We ran GGA-PBEsol on PbTe [P63/mmc] (+2% uniaxial strain along [0001], other dimensions held) and found that its onset energy of strong light absorption (abs. coeff. 10/μm) is 1.410 eV, its reflectance at 589 nm is 62.73 %, its n at 589 nm is 4.870, its extinction coefficient at 589 nm is 4.220, its n at 193 nm is 0.540 and its extinction coefficient at 193 nm is 1.825. Experimentally, unstrained PbTe (Fm-3m) has a refractive index of 5.67 (n_infinity, electronic long-wavelength limit).
When tetragonal Fr2NaLiSe2 [P-4m2] is calculated with GGA-PBEsol, the onset energy of strong light absorption (abs. coeff. 10/μm) is 3.119 eV, the reflectance at 589 nm is 20.15 %, the n at 589 nm is 2.616, the extinction coefficient at 589 nm is 0.169, the n at 193 nm is 1.364 and the extinction coefficient at 193 nm is 1.427.